formula; case; functional; remark; result
adsorbed SiHI on Mo(110); -; RPBE//rev-vdW-DF2; "the same calculation in rev-vdW-DF2 missed its lab check; some starts fell apart, so it may be short-lived"; formation energy (against SiH4(g), HI(g) and H2(g)) -2.19 eV
Cl_O in amorphous In-Ga-Zn-O (In:Ga:Zn = 1:1:4); O site originally coordinated by two Zn (1.91, 1.92 Å) and one In (2.08 Å), Fermi level at the CBM, referenced to ½Cl2 and ½O2; HISS; "a learned potential made the glass; not checked against measurements; one site in one model; includes a lasting rearrangement of the glass"; formation energy (charge -1) 2.07 eV
interstitial H near the SiO2/Si(110) interface; 0.0 Å into the Si from interface 2, bonded to 1 O at charge +1, bonded to 1 Si at charge -1, Fermi level at the VBM of Si, against H2 molecules; HSE06; "one site in one model; its depth differs with its charge; not checked against measurements"; formation energy (charge +1) 0.37 eV
interstitial-type H defect near the boundary of non-crystalline HfO2 on non-crystalline InGa3Zn2O8; host a-InGa3Zn2O8, depth from interface 2: 1.9 Å, bonded neighbors: 1 O at q = +1, 1 In at q = -1, Fermi level: VBM of a-InGa3Zn2O8, reservoir: H2 molecules; HISS; "one site in one model; includes a wider rearrangement of the stack; not checked against measurements"; formation energy (charge +1) -4.15 eV